First-principles data

[GGA-PBEsol] orthorhombic IrPdO4 (Cmmm, No. 65), (001)-plane biaxial strain: +1.5% (remark: doubtful): strain energy Es = 4.806 meV per atom, mean in-plane normal stress in the tension-positive convention = 4.526 GPa